Computed values

CSSc$_2$ (R$\bar{3}$m) by r²SCAN => V$_{zz}$ at the Sc nucleus 0.52 ×10²¹ V/m², Sc quadrupolar asymmetry parameter η$_Q$ 0.00, Sc NQCC (absolute value) 2.79 MHz, highest NQR transition frequency for Sc 0.598 MHz, V$_{zz}$ at the C nucleus 0.20 ×10²¹ V/m², C quadrupolar asymmetry parameter η$_Q$ 0.00